First-principles data

Within r2SCAN with spin-orbit coupling, CuCsPTeSe2 (P2_1/c, monoclinic) (temperature: 300, doping: 20) is found to have a conductivity effective mass at an electron concentration of 10²⁰ cm⁻³ and 300 K of 1.08 m₀, an n-type PF_max (300 K, τ = 10 fs) of 7.5 μW/(cm K²), a peak thermoelectric power factor (PF) for electrons along the most favorable axis at room temperature with a constant relaxation time of 10 fs of 12.0 μW/(cm K²), a conductivity effective mass at a hole concentration of 10²⁰ cm⁻³ and 300 K of 1.90 m₀, a (S²σ)_max for hole doping (CRTA, τ = 10 fs, T = 300 K) of 4.7 μW/(cm K²) and a doping-optimized p-type power factor along the most favorable axis at room temperature for a 10 fs scattering time of 6.5 μW/(cm K²).